Within PBE, R8 germanium (pressurized to 2.5 GPa) is found to have a density of states within about 0.2 eV of the Fermi level of 0.132 states/eV per atom.
Within r2SCAN, hexagonal WC (P-6m2) (+3.6% shear strain between [1-100] and [11-20]) is found to have a density of states within about 0.2 eV of the Fermi level of 0.127 states/eV per atom, an energy relative to the unstrained cell of 10.35 meV/atom and a shear stress of 8.858 GPa.